Simulation summary

Task: estimate the r²SCAN+rVV10 result for an O atom (bonded to C, and to Ta of the surface; accepting an H bond from O) of intact adsorbed hexafluoroacetylacetone (enol) on uncovered, distorted (100) face of TaN in its cubic phase (coverage = 0.65/nm2) (remark: the thin slab distorts; the surface is metastable, as it has a lower form).
Answer: bond length O-C 1.33 Å, bond length O-Ta (to the surface) 2.10 Å, hydrogen-bond length from H to its acceptor (accepted from O) 1.97 Å and height above the adsorbate-free surface's top heavy atom 1.4 Å

Task: estimate the rev-vdW-DF2 result for one Ni atom replacing one Si atom 3.0 Å under the Si-terminated (111) face of NiSi2 (remark: this method missed its lab check on pure metals).
Answer: substitution energy (Ni taken from ferromagnetic solid Ni, Si returned to solid Si) -0.22 eV and segregation energy (from the like site 4.6 Å deep, negative if this site is favored) 0.24 eV

Q: What does PBE0-D3(BJ)//ωB97X-D3(BJ) give for the gas-phase dissociative ionization e⁻ + MoCl3(NEtMe) → MoCl3⁺ + NEtMe + 2 e⁻ (remark: not checked against measurements)?
A: The thermochemical threshold energy at 0 K is 11.81 eV.

Q: What does r²SCAN with semicore states give for an In atom (bonded to 5 O at 2.04 to 2.23 Å) in amorphous 3:2:1 indium-gallium-zinc oxide (defect-free, melt-quenched sample 2) (remark: such values missed their lab check, which had only other elements; a learned potential made the glass)?
A: The quadrupole coupling C_Q of ¹¹⁵In is -214 MHz.

Task: estimate the LAK on r²SCAN geometries result for an O atom (bonded to 1 In, 2 Ga and 1 Zn; 3.57 Å from the defect) at an O vacancy (charge 0; the missing O was bonded to 1 In, 1 Ga and 2 Zn; nearest metals Zn at 1.4 Å, Zn at 1.7 Å, In at 2.3 Å, Ga at 2.7 Å and Ga at 3.1 Å) in a-InGaZnO4 model prepared by cooling at 3 K/ps (remark: such values missed their lab check; a learned potential made the glass; includes a lasting rearrangement of the glass).
Answer: quadrupole coupling C_Q of ¹⁷O 3.38 MHz

Task: estimate the r²SCAN+rVV10//rev-vdW-DF2 result for hydrogen loss from adsorbed SiH3Cl (SiH3Cl* → SiH2Cl* + H*) on the Mo/Si-terminated (110) slab of tetragonal MoSi2 (remark: not checked against measurements).
Answer: reaction energy (each species adsorbed separately) 0.14 eV

Task: estimate the r²SCAN+rVV10 result for La-doped wurtzite AlN with La on 33.3% of cation sites (cell and ions relaxed to zero stress, single Al32La16N48 SQS cell) (remark: this method missed its lab check).
Answer: optical permittivity perpendicular to c 6.03 and optical permittivity along c 6.00

Task: estimate the ωB97M-V//ωB97X-D3(BJ) result for the homogeneous gas reaction in which CuCl and SiH(CH3)3 swap ligands to yield CuH and SiCl(CH3)3.
Answer: Eckart tunneling factor at the highest transition state (100 °C) 1, Eckart tunneling factor at the highest transition state (200 °C) 1, Eckart tunneling factor at the highest transition state (300 °C) 1 and Eckart tunneling factor at the highest transition state (400 °C) 1